DFT results

rev-vdW-DF2 run on the reaction HCO* → CH* + O* on Al-terminated θ-CuAl2(001) finished: C-O bond length in the transition state (breaking bond) = 1.99 angstrom, magnitude of the imaginary frequency at the transition state in the rigid-slab approximation = 413 1/cm, net atomic Bader charges summed over the adsorbate in the transition state = -2.72 e, ZPE difference between transition state and initial state = -0.06 eV
rev-vdW-DF2 run on decomposition of chemisorbed or physisorbed HCO to surface-bound CH and O on Al/Ni-terminated NiAl(110) finished: C-O bond length in the transition state (breaking bond) = 1.73 angstrom, magnitude of the imaginary frequency at the transition state in the rigid-slab approximation = 449 1/cm, net atomic Bader charges summed over the adsorbate in the transition state = -1.77 e, ZPE difference between transition state and initial state = -0.06 eV
rev-vdW-DF2 run on CH3O* -> CH3* + O* on γ-TiAl(110) with Al termination (remark: the program warned about an electronic state) finished: C-O bond length in the transition state (breaking bond) = 1.94 angstrom, magnitude of the imaginary frequency at the transition state in the rigid-slab approximation = 449 1/cm, net atomic Bader charges summed over the adsorbate in the transition state = -1.31 e, ZPE difference between transition state and initial state = -0.14 eV
rev-vdW-DF2 run on the reaction CNC(CH3)NCHO* → CHNC(CH3)NC* + O* on Ir(111) finished: C-O bond length in the transition state (breaking bond) = 1.97 angstrom, magnitude of the imaginary frequency at the transition state in the rigid-slab approximation = 333 1/cm, net atomic Bader charges summed over the adsorbate in the transition state = -1.09 e, ZPE difference between transition state and initial state = -0.10 eV
rev-vdW-DF2 run on the reaction CH3O* → CH3* + O* on Si-terminated Mo3Si(110) finished: C-O bond length in the transition state (breaking bond) = 2.06 angstrom, magnitude of the imaginary frequency at the transition state in the rigid-slab approximation = 438 1/cm, net atomic Bader charges summed over the adsorbate in the transition state = -1.11 e, ZPE difference between transition state and initial state = -0.12 eV
rev-vdW-DF2 run on the reaction acac* → CH3CCHC(CH3)O* + O* on Al/Co-terminated CoAl(110), acac: acetylacetonate finished: C-O bond length in the transition state (breaking bond) = 1.76 angstrom, magnitude of the imaginary frequency at the transition state in the rigid-slab approximation = 331 1/cm, net atomic Bader charges summed over the adsorbate in the transition state = -2.29 e, ZPE difference between transition state and initial state = -0.05 eV
rev-vdW-DF2 run on dissociation of adsorbed HCHO to adsorbed CH2 and O on Sc/Si-terminated ScSi(010) (unit cell with c < a < b) finished: C-O bond length in the transition state (breaking bond) = 2.00 angstrom, magnitude of the imaginary frequency at the transition state in the rigid-slab approximation = 528 1/cm, net atomic Bader charges summed over the adsorbate in the transition state = -1.54 e, ZPE difference between transition state and initial state = -0.07 eV
rev-vdW-DF2 run on decomposition of chemisorbed or physisorbed CH3CO to surface-bound CH3C and O on Co/Si-terminated CoSi2(110) finished: C-O bond length in the transition state (breaking bond) = 1.73 angstrom, magnitude of the imaginary frequency at the transition state in the rigid-slab approximation = 318 1/cm, net atomic Bader charges summed over the adsorbate in the transition state = -1.82 e, ZPE difference between transition state and initial state = -0.06 eV
rev-vdW-DF2 run on reaction CO* → C* + O* on Si-terminated tetragonal WSi2(112) (remark: the surface itself rearranges) finished: C-O bond length in the transition state (breaking bond) = 1.80 angstrom, magnitude of the imaginary frequency at the transition state in the rigid-slab approximation = 442 1/cm, net atomic Bader charges summed over the adsorbate in the transition state = -2.66 e, ZPE difference between transition state and initial state = -0.06 eV
rev-vdW-DF2 run on CH2C(O)CHC(CH2)O(ads) → CH2CCHC(CH2)O(ads) + O(ads) on the Mo(111) surface finished: C-O bond length in the transition state (breaking bond) = 1.91 angstrom, magnitude of the imaginary frequency at the transition state in the rigid-slab approximation = 420 1/cm, net atomic Bader charges summed over the adsorbate in the transition state = -2.20 e, ZPE difference between transition state and initial state = -0.06 eV
rev-vdW-DF2 run on conversion of *cyclo[C(CH2CH3)(O)CHCHCHCH] to *EtCp and *O on the (111) facet of Rh finished: C-O bond length in the transition state (breaking bond) = 1.93 angstrom, magnitude of the imaginary frequency at the transition state in the rigid-slab approximation = 340 1/cm, net atomic Bader charges summed over the adsorbate in the transition state = -0.66 e, ZPE difference between transition state and initial state = -0.04 eV
rev-vdW-DF2 run on the reaction CH3O* → CH3* + O* on Si-terminated MnP-type RhSi(011) (axes b < a < c) finished: C-O bond length in the transition state (breaking bond) = 2.10 angstrom, magnitude of the imaginary frequency at the transition state in the rigid-slab approximation = 507 1/cm, net atomic Bader charges summed over the adsorbate in the transition state = -1.08 e, ZPE difference between transition state and initial state = -0.11 eV
rev-vdW-DF2 run on HCHO(ads) → CH2(ads) + O(ads) on the Ru(10-15) surface finished: C-O bond length in the transition state (breaking bond) = 1.94 angstrom, magnitude of the imaginary frequency at the transition state in the rigid-slab approximation = 471 1/cm, net atomic Bader charges summed over the adsorbate in the transition state = -0.91 e, ZPE difference between transition state and initial state = -0.08 eV
rev-vdW-DF2 run on CH3NC(CH3)(O)NCH3* decomposition to Me-amd* and O* over Ni(111), Me-amd: N,N'-dimethylacetamidinate finished: C-O bond length in the transition state (breaking bond) = 1.66 angstrom, magnitude of the imaginary frequency at the transition state in the rigid-slab approximation = 352 1/cm, net atomic Bader charges summed over the adsorbate in the transition state = -1.20 e, ZPE difference between transition state and initial state = -0.04 eV
rev-vdW-DF2 run on surface reaction CH3O(ads) → CH3(ads) + O(ads) on the Mo/N-terminated (001) plane of β-Mo2N finished: C-O bond length in the transition state (breaking bond) = 1.82 angstrom, magnitude of the imaginary frequency at the transition state in the rigid-slab approximation = 645 1/cm, net atomic Bader charges summed over the adsorbate in the transition state = -0.85 e, ZPE difference between transition state and initial state = -0.10 eV
rev-vdW-DF2 run on OCHNCH(O)CO(ads) → OCHNCHCO(ads) + O(ads) on the Cu(111) surface finished: C-O bond length in the transition state (breaking bond) = 1.96 angstrom, magnitude of the imaginary frequency at the transition state in the rigid-slab approximation = 328 1/cm, net atomic Bader charges summed over the adsorbate in the transition state = -1.60 e, ZPE difference between transition state and initial state = -0.06 eV
rev-vdW-DF2 run on the reaction COH* → OH* + C* on Si-terminated PtSi(011) (axes b < a < c) finished: C-O bond length in the transition state (breaking bond) = 1.69 angstrom, magnitude of the imaginary frequency at the transition state in the rigid-slab approximation = 143 1/cm, net atomic Bader charges summed over the adsorbate in the transition state = -1.20 e, ZPE difference between transition state and initial state = -0.07 eV
rev-vdW-DF2 run on the reaction CH2OH* → CH2* + OH* on Al/Ir-terminated IrAl(110) finished: C-O bond length in the transition state (breaking bond) = 2.05 angstrom, magnitude of the imaginary frequency at the transition state in the rigid-slab approximation = 289 1/cm, net atomic Bader charges summed over the adsorbate in the transition state = -0.67 e, ZPE difference between transition state and initial state = -0.09 eV
rev-vdW-DF2 run on splitting of chemisorbed HCO into adsorbed CH and an oxygen adatom on Si-terminated TaSi2(10-12) finished: C-O bond length in the transition state (breaking bond) = 1.89 angstrom, magnitude of the imaginary frequency at the transition state in the rigid-slab approximation = 419 1/cm, net atomic Bader charges summed over the adsorbate in the transition state = -2.14 e, ZPE difference between transition state and initial state = -0.05 eV
rev-vdW-DF2 run on decomposition of chemisorbed or physisorbed CH3C(O)CC(CH3)O to surface-bound CH3CCC(CH3)O and O on Al/Rh-terminated RhAl(110) finished: C-O bond length in the transition state (breaking bond) = 1.73 angstrom, magnitude of the imaginary frequency at the transition state in the rigid-slab approximation = 301 1/cm, net atomic Bader charges summed over the adsorbate in the transition state = -2.26 e, ZPE difference between transition state and initial state = -0.06 eV
rev-vdW-DF2 run on splitting of chemisorbed HCO into adsorbed CH and an oxygen adatom on Al-terminated RuAl(100) finished: C-O bond length in the transition state (breaking bond) = 2.23 angstrom, magnitude of the imaginary frequency at the transition state in the rigid-slab approximation = 235 1/cm, net atomic Bader charges summed over the adsorbate in the transition state = -2.71 e, ZPE difference between transition state and initial state = -0.05 eV
rev-vdW-DF2 run on fragmentation of surface-bound COOH into CO and OH adsorbates on NiSi(010) (Ni and Si in the terminating layer, unit cell edges b < a < c) (remark: the saddle is mainly another motion than the bond's breaking) finished: C-O bond length in the transition state (breaking bond) = 1.42 angstrom, magnitude of the imaginary frequency at the transition state in the rigid-slab approximation = 74 1/cm, net atomic Bader charges summed over the adsorbate in the transition state = -0.77 e, ZPE difference between transition state and initial state = -0.04 eV
rev-vdW-DF2 run on CHCO(ads) → CHC(ads) + O(ads) on the Co(0001) surface finished: C-O bond length in the transition state (breaking bond) = 1.80 angstrom, magnitude of the imaginary frequency at the transition state in the rigid-slab approximation = 515 1/cm, net atomic Bader charges summed over the adsorbate in the transition state = -1.32 e, ZPE difference between transition state and initial state = -0.05 eV
rev-vdW-DF2 run on the reaction CHOH* → CH* + OH* on W(110) finished: C-O bond length in the transition state (breaking bond) = 1.75 angstrom, magnitude of the imaginary frequency at the transition state in the rigid-slab approximation = 337 1/cm, net atomic Bader charges summed over the adsorbate in the transition state = -0.99 e, ZPE difference between transition state and initial state = -0.03 eV
rev-vdW-DF2 run on the reaction COOH* → CO* + OH* on Al-terminated Al3Ta(110) finished: C-O bond length in the transition state (breaking bond) = 1.73 angstrom, magnitude of the imaginary frequency at the transition state in the rigid-slab approximation = 307 1/cm, net atomic Bader charges summed over the adsorbate in the transition state = -1.54 e, ZPE difference between transition state and initial state = -0.08 eV
rev-vdW-DF2 run on splitting of CHOH* into CH* and OH* on the Mo5Si3(110) surface with silicon as the outermost layer finished: C-O bond length in the transition state (breaking bond) = 1.80 angstrom, magnitude of the imaginary frequency at the transition state in the rigid-slab approximation = 328 1/cm, net atomic Bader charges summed over the adsorbate in the transition state = -1.06 e, ZPE difference between transition state and initial state = -0.04 eV
rev-vdW-DF2 run on the reaction COOH* → CO* + OH* on Al/Sc-terminated Al3Sc(111) finished: C-O bond length in the transition state (breaking bond) = 1.75 angstrom, magnitude of the imaginary frequency at the transition state in the rigid-slab approximation = 256 1/cm, net atomic Bader charges summed over the adsorbate in the transition state = -0.93 e, ZPE difference between transition state and initial state = -0.09 eV
rev-vdW-DF2 run on the reaction CCO* → C2* + O* on Pt(111) finished: C-O bond length in the transition state (breaking bond) = 2.03 angstrom, magnitude of the imaginary frequency at the transition state in the rigid-slab approximation = 338 1/cm, net atomic Bader charges summed over the adsorbate in the transition state = -0.97 e, ZPE difference between transition state and initial state = -0.11 eV
rev-vdW-DF2 run on reaction CO* → C* + O* on Ru/Si-terminated CsCl-type RuSi(110) (remark: a much lower path may exist) finished: C-O bond length in the transition state (breaking bond) = 1.84 angstrom, magnitude of the imaginary frequency at the transition state in the rigid-slab approximation = 343 1/cm, net atomic Bader charges summed over the adsorbate in the transition state = -2.41 e, ZPE difference between transition state and initial state = -0.07 eV
rev-vdW-DF2 run on COH(ads) → OH(ads) + C(ads) on Si-terminated NiSi2(111) finished: C-O bond length in the transition state (breaking bond) = 1.93 angstrom, magnitude of the imaginary frequency at the transition state in the rigid-slab approximation = 375 1/cm, net atomic Bader charges summed over the adsorbate in the transition state = -1.89 e, ZPE difference between transition state and initial state = -0.06 eV